Calculated properties

## rhombohedral Sn2GeSiO6 (space group R3, rhombohedral)
DFT-LDA results
electron effective mass: 0.85 electron masses